Computed values

AsH₃ adsorption complex on an amorphous SiO₂ surface carrying Si-CH₃ groups (4.1 groups/nm²), undissociated, 0.69 molecules/nm² / r²SCAN+rVV10 (remark: one small patch, and a learned potential made the glass) / net Bader charge of the adsorbate 0.02 e / vacuum energy level shift on adsorption 0.06 eV